Calculated properties

| Formula | Space group | Method | Remark | ω_max(Γ) [cm^-1] |
|---|---|---|---|---|
| Zn₄Ag₄Ge | No. 139 | MACE-MPA-0 (machine-learned potential) | without LO-TO splitting | 146 |